tetragonal Li2HfTiRh2Pb2 (space group P-4m2); HSE; median of the optical transition energies: 3.538 eV; E_mix (ref. LiHfRhPb and LiTiRhPb, both F-43m): 3.062 meV/atom
NaCd2InS4 (space group I-42m); r²SCAN; median of the optical transition energies: 6.224 eV
tetragonal thallium cadmium titanium oxide (Tl2CdTiO4) (space group I-4); r²SCAN; median of the optical transition energies: 6.137 eV
ZnY2GeN4 (space group Fmm2); r²SCAN; median of the optical transition energies: 5.934 eV
rhombohedral MgSbSe3 (space group R-3); rev-vdW-DF2; median of the optical transition energies: 2.996 eV
rhombohedral Sn3GeO6 (space group R3); r2SCANh; median of the optical transition energies: 7.740 eV
trigonal Al6AsN5 (space group P31m); PBE0; median of the optical transition energies: 8.978 eV
Al2Ga2TeSeS2 (space group Cm); r2SCAN+rVV10; median of the optical transition energies: 5.381 eV
CsH2I (space group Pmmn); OFR2; median of the optical transition energies: 7.470 eV
Ga2SeSTe (space group Cc); HSE12; median of the optical transition energies: 6.326 eV
hexagonal Ge3Si3N8 (space group P-6); TASK; median of the optical transition energies: 11.10 eV
monoclinic Cu2AlBS4 (space group C2); B3PW91; median of the optical transition energies: 8.028 eV